Computed values

[Ru(C$_3$H$_3$O$_4$)(H$_2$O)$_4$]²⁺ in aqueous solution, octahedral, doublet, ligand bound by 2 carboxyl O, protonated at carboxyl O; ligand, in any protonation state: malonate by ωB97M-V/SMD//B3LYP-D4 with no outer waters → smallest Ru–O_carboxyl WBI 0.36, largest Wiberg bond index between Ru and a carboxyl O of the ligand 0.55, smallest Ru–O(water) Wiberg bond index (WBI) 0.33, greatest Ru–O$_w$ Wiberg index among the water ligands 0.40
[Ru(C$_2$O$_4$)(OH)(H$_2$O)$_3$] in aqueous solution, octahedral, doublet, ligand bound by 2 carboxyl O; ligand, in any protonation state: oxalate by ωB97M-V/SMD//B3LYP-D4 with no outer waters → smallest Ru–O_carboxyl WBI 0.43, largest Wiberg bond index between Ru and a carboxyl O of the ligand 0.44, Wiberg index for the ruthenium–hydroxide bond 0.74, smallest Ru–O(water) Wiberg bond index (WBI) 0.26, greatest Ru–O$_w$ Wiberg index among the water ligands 0.29
aqueous [Ru(C4H5NO4)(H2O)3]⁺, octahedral, doublet, ligand bound by 1 amine N and 2 carboxyl O; ligand, in any protonation state: L-aspartate by ωB97M-V/SMD//B3LYP-D4 with no outer waters → smallest Ru–O_carboxyl WBI 0.51, largest Wiberg bond index between Ru and a carboxyl O of the ligand 0.52, Wiberg index of the ruthenium–amine nitrogen bond 0.48, smallest Ru–O(water) Wiberg bond index (WBI) 0.26, greatest Ru–O$_w$ Wiberg index among the water ligands 0.32